First-principles data

According to hybrid DFT (HSE06), CuFeGe2N4 (Pc) has a calculated band gap of 2.15 eV.

According to DFT (PBE), Tb2PdTl (Fm-3m) has a density of 10.48 g/cm³, an energy above competing phases of 100 meV/atom and a states at Fermi level of 0.88 per eV per atom.

According to DFT (r2SCAN), SrCm₂HfO₆ (P2₁/c, #14) has a density of 9.57 g/cm³, an energy above competing phases of 90 meV/atom and a cohesive energy of 6.76 eV/atom.

According to r2SCAN+rVV10, NaEu₂BiO₆ (R3, #146) has a formation energy of -2.22 eV/atom.

According to DFT (r2SCAN), CuCrO(PO₄) (C2/c, #15) has a calculated least direct gap of 0.99 eV.

At the DFT (r2SCAN) level, Ca5Ti3F16 (R-3m) shows a density of 3.57 g/cm³ and an energy above competing phases of 32 meV/atom.

According to rev-vdW-DF2, Sc₂SbAsO₆ (R3, #146) has a volume of 15.5 Å³/atom.

According to DFT (r2SCAN), RbSbSe₂ (R-3m, #166) has a volume of 31.0 Å³/atom.